Computed values

When SnPb3SeSTe2 [Cm] (1:1 superlattice) is calculated with MACE-MPA-0 (machine-learned potential), the formation energy is -0.44 eV per atom.

When Ti2Sb [P63/mmc] is calculated with AM05 (remark: doubtful: it includes the strain energy of another functional's geometry), the formation energy is -0.43 eV per atom.

We ran DFT-r2SCAN on Mo2CaSrO8 [I-4] (1:1 superlattice) and found that its formation energy is -2.80 eV per atom.

We ran DFT-HSE06 on Fe2C [Pnnm] (remark: doubtful) and found that its formation energy is 0.42 eV per atom. When Fe2C (phase not stated) is measured, the formation enthalpy is 4.93 kcal/mol (298 K).

When Li4SiGeTe6 [Pmm2] (1:1 superlattice) is calculated with DFT-HSE06, the formation energy is -0.61 eV per atom.

When Cd2Pb4Se3S3 [Pmmm] (1:1 superlattice) is calculated with DFT-HSE06, the formation energy is -0.57 eV per atom.

We ran DFT-r2SCAN on GaPdNiBa [P2_1/m] (2:2 superlattice) and found that its formation energy is -0.51 eV per atom.

When Pt4V [I4/m] is calculated with DFT-r2SCAN, the formation energy is -0.39 eV per atom.

We ran DFT-r2SCAN on InAlAg2Se4 [P2_1] (2:2 superlattice) and found that its formation energy is -0.55 eV per atom.

We ran SG4 on IrRhSi2 [Pmn21] (2 + 2 superlattice) and found that its formation energy is -0.85 eV per atom.

When CdAg2AuSc4 [R-3m] is calculated with DFT-r2SCAN, the formation energy is -0.46 eV per atom.

We ran MS1 on Ga2NdSb [P4/mmm] (remark: doubtful: it includes the strain energy of another functional's geometry) and found that its formation energy is -0.55 eV per atom.

When FeRuSi4 [P4/mmm] (1 + 1 superlattice) is calculated with DFT (LDA), the formation energy is -0.45 eV per atom.

When Nb2NiRu [P4/mmm] (1 + 1 superlattice) is calculated with DFT-PBEsol, the formation energy is -0.18 eV per atom.

We ran DFT-HSE06 on Hf2Al [Cmcm] and found that its formation energy is -0.25 eV per atom.

We ran DFT-PBEsol on ZnFe4Ta [F-43m] and found that its formation energy is -0.15 eV per atom.